Computed values

Calculations on LiC$_6$H$_4$O$_3$N·H$_2$O (P2$_1$/c) with DD-r2SCANH yield a calculated energy band gap of 5.53 eV.
With r2SCAN, we obtain for a neutral O vacancy (VO) in Ba$_2$CuWO$_6$ (I4/mmm) a change in total cell magnetization due to one vacancy of 0.79 μ_B.
Calculations on tellurium dioxide (P4$_1$2$_1$2) with r2SCAN+rVV10 yield a calculated density of 4.75 g/cm^3, an energy above the convex hull of competing phases of 168 meV/atom and a cohesive energy per atom of 3.69 eV per atom. Experimentally, TeO2 (phase not stated) has a density of 5.91 g/cm³ (one of two forms listed, form not named).
Calculations on the (001) facet of Li$_4$CuGa$_2$SbS$_8$ (P$\bar{4}$2m) with r2SCAN+rVV10 yield a surface energy per unit area of 0.65 J m⁻².
With r2SCAN, we obtain for In$_2$GaN$_3$ (Cmc2$_1$) a volume per atom of 14.0 Å3/atom.
With PET-OMat, we obtain for GdZr$_7$O$_{15}$F (P1) (temperature: 1000) a maximum minus minimum axial CTE (300–1000 K, uMLIP MD) of 18.6 10⁻⁶/K.
Calculations on Na$_3$Si$_2$B$_6$ (P$\bar{3}$m1) with r2SCAN+rVV10 yield an E$_{form}$ of -0.11 eV per atom.
With r2SCAN, we obtain for Co2BeZn (P4/mmm) a compression modulus of 166 GPa.
With r2SCANh, we obtain for Ag$_2$HfO$_3$ (C2/m) a magnetic moment per atom of 0.00 μB per atom.
Calculations on Na$_3$Y$_4$AgSe$_6$S$_2$ (R$\bar{3}$m) with r2SCAN yield a calculated energy band gap of 2.14 eV.
With r2SCAN+rVV10, we obtain for Pd$_4$Pt$_4$Bi (I4/mmm) a calculated density of 16.56 g/cm^3, an energy above the convex hull of competing phases of 18 meV/atom, a cohesive energy per atom of 5.09 eV per atom and a DOS(E$_F$) of 0.94 per eV per atom.
With r2SCAN, we obtain for 2H-tungsten telluride a G-modulus of 23 GPa and a modulus of elasticity of 54 GPa. Measurements on WTe2 (Pmn21) find a Young's modulus of 149.1 GPa (monolayer).
Calculations on the (11$\bar{2}$2) facet of LaPd$_5$ (P6/mmm) with r2SCAN yield a surface energy per unit area of 1.51 J m⁻².
With r2SCAN, we obtain for Sc$_9$Hf$_8$Co$_{15}$ (Fm$\bar{3}$m) a volume per atom of 16.1 Å3/atom.
With r2SCAN, we obtain for Co$_4$IrPt$_4$ (C2/m) a volume per atom of 13.5 Å3/atom.
With r2SCAN, we obtain for Cs$_2$Rb (P4$_2$/mnm) a magnetic moment per atom of 0.00 μB per atom.